Simulation summary

When ordered In$_{0.75}$Al$_{0.25}$P (#38) is calculated with SCAN, the electron band mass is 0.12 m_e.

We ran r2SCAN on Y2ScAlN4 (I4/mmm) (remark: doubtful) and found that its electron band mass is 0.33 m_e.